* F-adsorbed Si(111) (θ = 15.6 F/nm², clean starting surface: 2×2 with adatoms and rest atoms), A = 1.53 nm² per surface cell: r²SCAN+rVV10 (remark: a rebuilt layer, which a real surface needn't reach; from a provisional projection) mean ICOHP of the intact back bonds to Si before the modification (lifted surface Si bonded to 3 F of the added atoms) -5.29 eV, mean ICOHP of the intact back bonds to Si after the modification (lifted surface Si bonded to 3 F of the added atoms) -6.47 eV